compound & symmetry & theory & remark & energy relative to the composition-weighted average of Co$_2$Hf$_3$Si$_4$ and Pd$_2$Hf$_3$Si$_4$ in their C2/m forms [meV/atom] \\
\hline
CoPdHf3Si4 & Cm & rMS-RPBEl & doubtful: it includes the strain energy of another functional's geometry & 19.42 \\